Calculated properties

Task: estimate the r2SCAN+U result for a neutral O vacancy in MnSb2SiO6 in P-1.
Answer: change in total cell magnetization due to one vacancy 0.00 μB

Q: What does r2SCAN+rVV10 give for a neutral Ag vacancy in Ba5Ag2As2S in C2/m?
A: The change in total cell magnetization due to one vacancy is 1 μB.

Q: What does DFT-r2SCAN give for neutral V<sub>Cd</sub> in Cd<sub>5</sub>ZnO<sub>6</sub> in #12?
A: The change in total cell magnetization due to one vacancy is 0.00 μB.

Task: estimate the DFT-r2SCAN result for neutral V<sub>Sc</sub> in L12 ScPt<sub>3</sub>.
Answer: change in total cell magnetization due to one vacancy 0.00 μB

Q: What does DFT-r2SCAN give for neutral V<sub>O</sub> in HfSnO<sub>4</sub> in #18?
A: The change in total cell magnetization due to one vacancy is 0.00 μB.

Q: What does DFT-r2SCAN give for neutral V<sub>Fe</sub> in MnFe<sub>5</sub>Si<sub>4</sub> in #166?
A: The change in total cell magnetization due to one vacancy is -1.21 μB.

Q: What does DFT-r2SCAN give for neutral V<sub>Ga</sub> in Ti<sub>6</sub>RhGa in #187?
A: The change in total cell magnetization due to one vacancy is -5.69 μB.

Task: estimate the DFT-r2SCAN result for neutral V<sub>Fe</sub> in LiFeIr<sub>2</sub> in #225.
Answer: change in total cell magnetization due to one vacancy 4.81 μB

Task: estimate the r2SCAN+rVV10 result for a neutral Hg vacancy in BaHgS2 in Pmc21.
Answer: change in total cell magnetization due to one vacancy 0.00 μB

Task: estimate the DFT-r2SCAN result for neutral V<sub>O</sub> in Cs<sub>4</sub>BeAl<sub>3</sub>Ti<sub>3</sub>O<sub>12</sub>(AsO<sub>4</sub>) in #1.
Answer: change in total cell magnetization due to one vacancy 0.00 μB

Task: estimate the r2SCAN+rVV10 result for neutral V<sub>Te</sub> in Tm<sub>16</sub>SbTe<sub>26</sub> in #5 (remark: 4f moments left out).
Answer: change in total cell magnetization due to one vacancy 0.00 μB

Q: What does DFT-r2SCAN give for neutral V<sub>In</sub> in Mn<sub>2</sub>InN in #63?
A: The change in total cell magnetization due to one vacancy is 0.09 μB.

Q: What does DFT-r2SCAN give for neutral V<sub>Ni</sub> in Co<sub>5</sub>Ni<sub>4</sub> in #139?
A: The change in total cell magnetization due to one vacancy is -0.31 μB.

Task: estimate the DFT-r2SCAN result for a neutral O vacancy in NaAg3O4 in Pmmm.
Answer: change in total cell magnetization due to one vacancy 0.00 μB

Task: estimate the DFT-r2SCAN result for neutral V<sub>In</sub> in BaIr<sub>2</sub>In<sub>9</sub> in #191.
Answer: change in total cell magnetization due to one vacancy 0.00 μB

Q: What does DFT-r2SCAN give for neutral V<sub>Bi</sub> in La<sub>3</sub>Bi<sub>5</sub>O<sub>12</sub> in #217?
A: The change in total cell magnetization due to one vacancy is 1 μB.